DFT results

[r2SCAN+U] monoclinic MoMnSr2O6(10-1) surface: surface energy per unit area = 1.06 J m-2
[r2SCAN] orthorhombic Sn5Ir3Er2(100) surface in Cmc2_1: surface energy per unit area = 1.28 J m-2
[r2SCAN] Fe4Ni5 in I4/mmm, (109) surface: surface energy per unit area = 2.32 J m-2
[r2SCAN] monoclinic ZrHf2C2(131) surface in C2/m: surface energy per unit area = 1.99 J m-2
[r2SCAN] orthorhombic Zn5MnZr6(123) surface in Immm, spin-unpolarized: surface energy per unit area = 1.82 J m-2
[r2SCAN+rVV10] trigonal In2Te(02-21) surface in P-3m1: surface energy per unit area = 0.40 J m-2
[r2SCAN] tetragonal Cd2GeSe4(301) surface in I-42m: surface energy per unit area = 0.32 J m-2
[r2SCAN+rVV10] tetragonal AlHg2AgSe4(001) surface in I-42m: surface energy per unit area = 0.25 J m-2
[r2SCAN] B2 HgMn(110) surface: surface energy per unit area = 0.87 J m-2
[r2SCAN] Ta6C3N in R3, (11-23) surface: surface energy per unit area = 2.67 J m-2
[r2SCAN+rVV10] monoclinic Tb14Pb3Se24(10-1) surface in C2: surface energy per unit area = 0.71 J m-2
[r2SCAN] orthorhombic Mg7SiN6(011) surface in Ibam: surface energy per unit area = 1.64 J m-2